slab model of the orthorhombic Pca21 HfO₂ (001) surface (free-standing, 6 cation layers), bulk polarization along c, both surfaces with 1 HCl adsorbed apiece per 26 Å² cell, surface polarity assigned as cleaved by HSE06 on r2SCAN+rVV10 geometries (remark: not checked against measurements; the film left that phase as it relaxed, and what it became depends on the search) → surface excess energy per unit area relative to the parent crystal and gaseous HCl at 0 K, averaged over both sides 0.266 J/m^2, formation energy relative to monoclinic P21/c bulk and gas-phase HCl at 0 K 145.0 meV per cation
amorphous InGaZnO₄ with a low mass density of 5.53 g cm⁻³, O atom (bonded to 1 Ga and 2 Zn; 3.10 Å from the defect) at interstitial H (charge +1; as a hydroxyl; nearest metals Ga at 2.4 Å, In at 2.7 Å, Ga at 2.8 Å, Zn at 2.9 Å and In at 3.5 Å) by HSE06 on r2SCAN geometries (remark: such values missed their lab check; a learned potential made the glass) → ¹⁷O C_Q 5.21 MHz
nickel impurity at the CSL Σ5 (210)[001] symmetric tilt boundary in fcc copper, Cu-site substitution, d = 1.1 Å from the GB plane, GB area per solute 0.86 nm² by r2SCAN (remark: this method missed its lab check) → segregation energy relative to a substitutional site in bulk Cu (negative = favorable segregation) 0.13 eV
dissociation of adsorbed H₂ into 2 adsorbed H atoms on Mo(321) at a H precoverage of 13.5 nm⁻², supercell area of 1.11 nm² by r2SCAN+rVV10//rev-vdW-DF2 (remark: not checked against measurements) → reaction energy relative to isolated adsorbed species, without coadsorbate interactions -0.74 eV
CF₄ on Si(100)-(2×1) with each dimer atom capped by a single Cl, molecularly adsorbed at 0.85 per nm² by RPBE-D3//r2SCAN+rVV10 (remark: not checked against measurements) → energy of adsorption, negative when adsorption is favorable -0.08 eV
uncovered Mo(110) vs. NH₂/NH-terminated amorphous Si₃N₄ (4.3 and 4.3 per nm² respectively), initial uptake of Mo(CO)6 after the inhibitor 2,2,6,6-tetramethyl-3,5-heptanedione (enol) (100 Pa; a layer with a one-molecule gap in each cell wherever it stays), P_prec = 10 Pa by transition-state theory on optB88-vdW//r2SCAN+rVV10 (no better than guessing on published processes) (remark: r2SCAN+rVV10 missed its lab check on sticking probabilities; first steps on ideal surfaces, not a film's selectivity; one patch of a glass that a learned potential made; the slab has a lower form; this approach missed its lab check on selectivity; uptake on Mo(110) may be too high) → decadic logarithm of the uptake rate ratio r(Mo(110))/r(Si₃N₄) at 150 °C 9.7, decadic logarithm of the uptake rate ratio r(Mo(110))/r(Si₃N₄) at 250 °C 8.7, decadic logarithm of the uptake rate ratio r(Mo(110))/r(Si₃N₄) at 350 °C 8.0
a-SiO₂ with a surface OH coverage of 4.1 per nm², MoOF4 adsorbed on a full inhibitor layer of (dimethylamino)trimethylsilane (bound by SiMe3(NMe2) + H* → SiC3H9* + C2H7N; 2.8 per nm²), surface cell area 1.45 nm² by optB88-vdW//r2SCAN+rVV10 (remark: not checked against measurements; one patch of a glass that a learned potential made; the slab has a lower form) → E_ads of the molecule (negative = bound) -0.58 eV
wurtzite-structure AlN with 8.33% of its cation sites occupied by In, -3% biaxially strained (0001) film, disorder represented by a single Al₄₄In₄N₄₈ SQS, concerted polarization flip through the flat-layered hexagonal structure by r2SCAN+rVV10 (remark: not checked against measurements) → ferroelectric switching barrier 732.0 meV per formula unit, end-point energy difference of the switching path (final minus initial) at fixed dopant arrangement 0.1 meV per formula unit, P_s along c (ΔP/2) 147.2 μC/cm2
CH₃CH(CH₃)OH* decomposition to CH₃CH(CH₃)O* + H* over Ru(0001) in the presence of coadsorbed ethylcyclopentadienyl (EtCp) at 1.9 nm⁻², supercell area of 1.59 nm² by harmonic transition-state theory on rev-vdW-DF2 (remark: this method missed its lab check on clean surfaces' barriers; may be too fast, as any rise to the separated fragments isn't counted) → log₁₀ of the forward rate constant k_f (s⁻¹) at 200 °C 9.6, log₁₀ of the forward rate constant k_f (s⁻¹) at 300 °C 10.2, log₁₀ of the forward rate constant k_f (s⁻¹) at 400 °C 10.6
aqueous Si–Si bond cleavage in Si(SiH₃)(OH)₂-SiH₃ (a cluster model of silicon) by H2O with the assistance of HF, 3 extra explicit H2O, [etchant] = 1 M, direct route, no adduct by r2SCAN-D4/SMD//B3LYP-D4 (remark: this method missed its lab check; the change with temperature is unreliable) → per-bond log10 TST rate (rate in s⁻¹) for 1 M etchant at T = 80 °C -2.2
monoclinic ZrO₂, point defect Cu_Zr by r2SCAN → shortest Cu–O bond length, q = +3 1.79 angstrom, displacement of Cu from the lattice site in charge state +3 0.89 angstrom, shortest Cu–O bond length, q = +2 1.80 angstrom, displacement of Cu from the lattice site in charge state +2 0.68 angstrom, shortest Cu–O bond length, q = +1 1.81 angstrom, displacement of Cu from the lattice site in charge state +1 0.67 angstrom
Pca2₁ ZrO₂ with 6.25% B on cation sites, compensated by vacancies on 1.56% of O sites, zero stress, single Zr₃₀B₂O₆₃ SQS, homogeneous polarization switching via the tetragonal phase by LDA (remark: not checked against measurements; the tetragonal structure is distorted) → end-point energy difference of the switching path (final minus initial) at fixed dopant arrangement 5.7 meV per formula unit, P_s along c (ΔP/2) 47.4 μC/cm2
In-Ga-Zn oxide (amorphous, 3:2:1 metal atomic ratio), In atom (bonded to 5 O; to 6 O without the defect; 3.09 Å from the defect) at interstitial H (charge +1; as a hydroxyl; nearest metals Ga at 2.4 Å, In at 2.6 Å, In at 2.9 Å, In at 2.9 Å and In at 3.1 Å) by r2SCAN (remark: not checked against measurements; a learned potential made the glass; includes a lasting rearrangement of the glass; without the cell's charged background, about 0.2 eV higher per unit of positive charge; with the core hole its sign may differ) → initial-state indium 1s core-electron binding energy minus its mean value in the film without defects -0.05 eV, ΔE_B(In 1s, initial state) with respect to the same site in the defect-free cell -0.15 eV
non-crystalline Si₃N₄ with 4.3 surface NH₂ and 4.3 surface NH per square nanometer, acetylacetone (enol) adsorbed, surface cell area 1.16 nm² by rev-vdW-DF2//r2SCAN+rVV10 (remark: not checked against measurements; one patch of a glass that a learned potential made; the slab has a lower form) → E_ads of the molecule (negative = bound) -0.67 eV
gas-phase dissociation RhCp(CO)(CNMe)⁺ → RhCp(CNMe)⁺ + CO, CNMe: methyl isocyanide by ωB97M-V//ωB97X-D3(BJ) (remark: not checked against measurements; far from the other functionals) → dissociation energy at 0 K 1.58 eV
α-Al2O3 (R-3c), Os on Al's site, net spin 1 μB at charge -2 and 0 μB at charge -3 by HSE06 (remark: one charge is never the lowest (negative U); one vibration describes it poorly; from an extrapolated curve; such values missed their lab check) → dimensionless Huang–Rhys coupling constant S for the defect relaxing in charge state -3 from its charge -2 geometry 55
amorphous In-Ga-Zn oxide (In:Ga:Zn = 5:1:3), In atom (with a share of the trapped electrons; neighbours O at 2.15, 2.15, 2.22 and 2.28 Å; nearest metal Ga at 2.67 Å; 2.69 Å from the defect) at interstitial H (charge -1; as a hydroxyl; nearest metals Ga at 2.4 Å, In at 2.4 Å, In at 2.7 Å, Ga at 2.9 Å and In at 2.9 Å) by r2SCAN ΔSCF (remark: not checked against measurements; a learned potential made the glass; the structure isn't a minimum in HSE06; metals trap two of the electrons, and in HSE06 such forms are almost never as stable as charge +1; includes a lasting rearrangement of the glass; without the cell's charged background, about 0.2 eV higher per unit of positive charge) → ΔBE(In 3d) relative to the In mean in the defect-free film 0.08 eV
clean (111) surface of Ir, reaction H2O → OH* + H* (dissociative adsorption), 1.02 nm² supercell by rev-vdW-DF2//r2SCAN+rVV10 (remark: r2SCAN+rVV10 missed its lab check on barriers) → ΔE‡ (from the adsorbed state) 0.83 eV, apparent activation energy (TS relative to the separated reactants) 0.35 eV, barrier for the reverse reaction 0.39 eV
In-Ga-Zn oxide (amorphous, 1:2:1 metal atomic ratio), In atom (with a share of the trapped electrons; neighbours O at 2.14, 2.17, 2.23 and 2.61 Å; nearest metal Zn at 2.66 Å; 2.4 Å from the defect) at interstitial H (charge -1; as a hydroxyl; nearest metals Ga at 2.3 Å, In at 2.4 Å, Ga at 2.6 Å, Zn at 2.6 Å and In at 2.6 Å) by HSE06 ΔSCF on r2SCAN geometries (remark: not checked against measurements; a learned potential made the glass; metals trap two of the electrons, and in HSE06 such forms are almost never as stable as charge +1; includes a lasting rearrangement of the glass; without the cell's charged background, about 0.2 eV higher per unit of positive charge) → ΔBE(In 3d) relative to the In mean in the defect-free film -0.50 eV
the reaction HCHO* → HCO* + H* on Si-terminated tetragonal WSi2(112) by r2SCAN+rVV10//rev-vdW-DF2 (remark: the same calculation in rev-vdW-DF2 missed its lab check) → energy barrier for the surface reaction from the adsorbed initial state 1.21 eV, E_TS − E(gas-phase reactant) -0.89 eV
model native oxide of Mo: a-MoO₃, 4.1 OH nm⁻², reaction O-H* + MoCl5 → O-MoCl4* + HCl at a full inhibitor layer of aniline (bound by aniline + OH* → C6H6N* + H2O; 2.7 per nm²), less one molecule per cell,, surface cell area 1.46 nm² by rev-vdW-DF2//r2SCAN+rVV10 (remark: not checked against measurements; one patch of a glass that a learned potential made) → ΔE_r for forming the adsorbed products from the non-interacting reactants -0.84 eV
gaseous MoH(O)(OH)F2 by ωB97X-D3(BJ) → molecular dipole moment 3.20 D
self-standing TiO₂(001) film of 6 cationic layers derived from the bulk brookite structure, Miller indices referred to a 9.2 × 5.4 × 5.1 Å cell, under -2% biaxial strain, clean surfaces by r2SCAN+rVV10 (remark: not checked against measurements; the k-mesh can miss a band edge) → electron affinity from the bulk CBM, averaged over both surfaces 4.84 eV
bare MgO(100), etch step F2(g) → F (on 1 Mg and 1 O) + F (on 1 Mg) (F2 breaking its F-F bond), 1.41 nm² cell by r2SCAN+rVV10 → pre-reaction highest occupied energy level of the slab with respect to vacuum -5.47 eV, LUMO level of the slab before the etch step (E_vac = 0) -1.40 eV, change in outward dipole moment per cell from the initial surface to the adsorbed products -0.70 e Å